I4/mmm MoSi2(001) on P-4m2 CdZnTe2(001) [zincblende (100)] by r2SCAN+rVV10 → shortest film–substrate distance 2.61 Å, interface dipole 0.21 eV
cubic Ir3Ge7(100) deposited on rock-salt MgO(100) by r2SCAN+rVV10 → shortest film–substrate distance 2.23 Å, interface dipole 1.93 eV
cubic RuAl(110) deposited on rhombohedral GeTe(11-20) by r2SCAN+rVV10 → shortest film–substrate distance 2.43 Å, interface dipole 0.22 eV
a-B0.6Al0.4O1.5/SiGe by r2SCAN meta-GGA (remark: a learned potential made the glass; this method failed its lab check) → density of the insulating layer 2.106 g/cm³, insulator ε_∞ 2.210
Sc(0001) deposited on calcium hexaboride-structured YB6(111) by r2SCAN+rVV10 → metal–substrate distance 1.66 Å
Ni(111) deposited on Ca-terminated orthorhombic perovskite-structured CaTiO3(010) by r2SCAN+rVV10 → metal–substrate distance 2.18 Å
V2B3/InGaAs2(110) Schottky contact by r2SCAN with HSE06 band edges (remark: this method failed its lab check) → Schottky barrier to the conduction band -0.17 eV, Schottky barrier to the valence band 0.69 eV
hexagonal TaB2(10-12) deposited on tetragonal CuAlS2(110) by r2SCAN+rVV10 → shortest film–substrate distance 2.06 Å, interface dipole -0.53 eV